Computed values

At the r²SCAN level, the (001) surface of ZrVN [P4/nmm] shows a surface energy of 1.46 J/m².

According to r²SCAN, the (10-10) surface of CoGe [P-62m] (without spin polarization) has a surface energy of 1.75 J/m².

At the LDA level, the (103) surface of ScTiPd2Sn2 [P-4m2] shows a surface energy of 1.56 J/m².

According to r²SCAN, the (101) surface of Cd31Be7Ga2S40 [P1] has a surface energy of 0.60 J/m².

At the r²SCAN level, the (100) surface of AlV2O4 [Fd-3m] shows a surface energy of 1.96 J/m².

According to r²SCAN, the (110) surface of B8SbAs7 [F-43m] has a surface energy of 1.73 J/m².

At the r²SCAN+rVV10 level, the (132) surface of RbAgZrTeSe2 [Cmcm] shows a surface energy of 0.48 J/m².

According to r²SCAN, the (101) surface of Ba2LuGaSnO3 [P4/nmm] has a surface energy of 0.69 J/m².